Simulation summary

Crystal	Symmetry	Theory	Energy of mixing from CaGeTe2 and CaSnTe2 in the Pm structure [meV/atom]
Ca3SnGe2Te6	P1	optB88-vdW	0.775